First-principles data

Within DD-RSH-CAM, In substituting for Hf (InHf) in orthorhombic hafnium zirconate (HfZrO4) (space group No. 65) (remark: this charge state isn't settled) is found to have a closest indium–oxygen distance, charge state +1 of 2.03 Å, an off-center displacement of In (charge state +1) of 0.32 Å, a closest indium–oxygen distance, charge state 0 of 2.11 Å, an off-center displacement of In (charge state 0) of 0.12 Å, a closest indium–oxygen distance, charge state -1 of 2.14 Å and an off-center displacement of In (charge state -1) of 0.00 Å.

In substituting for Ta (InTa) in B-ditantalum pentoxide was studied in r2SCAN, where its closest indium–oxygen distance, charge state 0 equals 2.00 Å, its off-center displacement of In (charge state 0) equals 0.28 Å, its closest indium–oxygen distance, charge state -1 equals 2.07 Å, its off-center displacement of In (charge state -1) equals 0.08 Å, its closest indium–oxygen distance, charge state -2 equals 2.04 Å and its off-center displacement of In (charge state -2) equals 0.04 Å.

In substituting for Ti (InTi) in rhombohedral lead zirconate titanate 50/50 (Pb2ZrTiO6) (space group No. 160) was studied in HSE06 (remark: this charge state isn't settled), where its closest indium–oxygen distance, charge state 0 equals 2.09 Å, its off-center displacement of In (charge state 0) equals 0.06 Å, its closest indium–oxygen distance, charge state -1 equals 2.09 Å and its off-center displacement of In (charge state -1) equals 0.06 Å.

In substituting for Al (InAl) in YAG (yttrium aluminium garnet) (lattice site of multiplicity 16 and Wyckoff letter a, bonded to 6 O, bond lengths averaging 1.92 Å) was studied in r2SCAN (remark: this charge state isn't settled), where its closest indium–oxygen distance, charge state +1 equals 2.11 Å and its off-center displacement of In (charge state +1) equals 0.04 Å.